Calculated properties

[DFT (PBEsol)] CaO2 (space group C2/c), uniaxial strain ε = +2% along [010]: minimum optical phonon frequency ω_min at the Γ point (imaginary modes negative) = 166.9 cm⁻¹, one-third of the trace of the high-frequency dielectric tensor = 3.477, mean long-wavelength refractive index = 1.865 [experiment: unstrained CaO2 (tetragonal, I4/mmm): refractive index = 1.895 (at 589 nm)]
[EAM (force field)] Ni7Al (space group I4/mmm), (100)-plane biaxial strain: -0.75%: minimum optical phonon frequency ω_min at the Γ point (imaginary modes negative) = 159.8 cm⁻¹